Calculated properties

cubic N4V3Zr (space group No. 221) was studied in DFT-PBEsol (remark: doubtful: the cell and its end members may not have kept one structure), where its excess enthalpy over a mechanical mixture of Fm-3m ZrN and Fm-3m VN equals 141.9 meV per atom.